Computed values

Task: estimate the DFT-LDA result for Al at the Ga position (site 3 of 3) in InGa3As2Sb2 in P3m1, #156 (1-in-12 doping, with +1.6% equibiaxial strain parallel to (0001)) (remark: doubtful: it includes the strain energy of another functional's geometry).
Answer: energy of substitution -0.25 eV

Task: estimate the r2SCAN+D3(BJ) result for HfZrSi2O8 in Pm, #6.
Answer: average volume per atom 10.6 Å³ per atom

Q: What does DFT-LDA give for the Sb4Se3Te3 (010) surface in C2/m, #12 (4.1 Å thick layer) (remark: doubtful: it includes the strain energy of another functional's geometry)?
A: The surface energy γ is 0.32 J m⁻².

Task: estimate the GGA-PBEsol result for SeS in C2, #5 (remark: doubtful).
Answer: b 4.127 Å and unit cell dimension c 7.230 Å

Task: estimate the rev-vdW-DF2 result for Sb at the Te position (next to 6 Ge) in Ge2As2Te5 in P-3m1, #164 (substituted fraction x = 1/20).
Answer: energy of substitution 0.63 eV

Q: What does rVV10 give for SnGeTe3 in P21/c?
A: The density is 5.502 g/cm³, the nearest-neighbor distance averaged over all atoms is 2.737 Å, the a-axis lattice constant is 7.996 Å, the b is 11.13 Å, the unit cell dimension c is 8.068 Å and the lattice parameter β (conventional cell) is 105.2 degrees.

Task: estimate the LAK result for Cd at the Tl position in TlIn in R-3m, #166 (substituted fraction x = 1/16) (remark: doubtful: it includes the strain energy of another functional's geometry).
Answer: energy of substitution -0.06 eV

Task: estimate the PET-OMAD-S (machine-learned potential) result for a neutral W monovacancy in a sheet of WTe2 (W-rich environment, 36 atoms per supercell).
Answer: formation enthalpy 1.91 eV

Q: What does GGA-PBE give for a neutral Se monovacancy in a sheet of TaSn2S5Se (36 atoms per supercell, pure elements as reference) (remark: doubtful: it includes the strain energy of another functional's geometry)?
A: The formation enthalpy is 0.66 eV.

Task: estimate the rSCAN result for Sb at the Si position (next to 4 Co and 6 Ni) in CoNi3Si2 in Pmc2_1, #26 (substituted fraction x = 1/8).
Answer: electronic DOS in a window of about ±0.4 eV centered on the Fermi energy 0.480 states/eV per atom

Q: What does GFN1-xTB (tight binding) give for a neutral N interstitial defect in NbS2 in P6_3/mmc, #194 (supercell of 24 atoms)?
A: The electronic DOS in a window of about ±0.4 eV centered on the Fermi energy is 0.717 states/eV per atom.

Q: What does SevenNet-l3i5 (machine-learned potential) give for SnGe3S5Se3 in Cm, #8?
A: The GH is 19.94 GPa, the E_VRH is 50.72 GPa, the highest phonon frequency at q = 0 for the cell used in the calculation is 313.0 cm^-1 and the energy of mixing ΔE_mix (reference states: Sn4S5Se3 and Ge4S5Se3, both in space group Cm) is 6.129 meV atom⁻¹.